HSE06 gives BaTiO3 (R-3, #148) a calculated energy gap of 5.27 eV. Measurements on BaTiO3 (phase not stated) find a band gap of 3.41 eV (polycrystal, thermal gap extrapolated to 0 K from high-temperature redox enthalpies, high-temperature equilibrium conductivity).

the study of doping limits (r2SCAN, against HSE06's band edges) predicts that ordered Rb0.5K0.5NbO3 (P4/mmm, #123) has a p-type Fermi level limit above E_v of 0.69 eV.